First-principles data

When Ta in fcc Ir (at the Σ3 (112)[1-10] STGB) (1.38 solute atoms per nm²) is calculated with PBEsol (remark: the same calculation in r2SCAN missed its lab check; the solute's site lies off the boundary plane), the minimum segregation energy over all sites, relative to the most stable bulk Ir site (negative if bound) is 0.13 eV.